Within r2SCAN meta-GGA, In$_2$Zn$_3$O$_4$ (P$\bar{3}$m1) is found to have a volume of 14.3 Å³/atom.

Within r²SCAN+rVV10, Pb$_2$CdAs$_2$ (R$\bar{3}$m) is found to have a density of 8.51 g/cm³, an energy above competing phases of 57 meV/atom, a cohesive energy of 2.81 eV/atom and a states at Fermi level of 0.27 per eV per atom.

Cu$_2$W$_5$V$_3$ (P4mm) was studied in r2SCAN meta-GGA, where its formation energy equals 0.09 eV/atom.

NbY$_2$O$_5$ (R$\bar{3}$m) was studied in r2SCAN meta-GGA, where its density equals 5.93 g/cm³, its energy above competing phases equals 201 meV/atom, its cohesive energy equals 6.95 eV/atom and its states at Fermi level equals 0.19 per eV per atom.

ZnNi$_2$As$_2$ (P3m1) was studied in r²SCAN+rVV10, where its formation energy equals -0.12 eV/atom.

Within r²SCAN+rVV10, RePdP2 (Pmn21) is found to have a volume of 14.4 Å³/atom.

OsMgBiBaO$_6$ (R3) was studied in HSE06 hybrid DFT, where its formation energy equals -1.83 eV/atom.

Within r2SCAN meta-GGA, MnBeF$_6$ (Cc) is found to have a density of 3.32 g/cm³ and a cohesive energy of 4.45 eV/atom.